| formula | case | functional | remark | log10 of the relative uptake rate on W(110) versus HfO2 at 150 °C | log10 of the relative uptake rate on W(110) versus HfO2 at 250 °C |
|---|---|---|---|---|---|
| bare W(110) surface relative to amorphous HfO2 with 6.7 OH nm⁻² | initial uptake of tetrakis(dimethylamido)hafnium after the inhibitor chlorotrimethylsilane (100 Pa; a layer with a one-molecule gap in each cell wherever it stays), precursor gas at 10 Pa | transition-state theory on r2SCAN+rVV10 (no better than guessing on published processes) | this method missed its lab check on sticking probabilities; first steps on ideal surfaces, not a film's selectivity; one patch of a glass that a learned potential made; this approach missed its lab check on selectivity; uptake on HfO2 is rough; uptake on W(110) may be too high | 0.0 | 0.0 |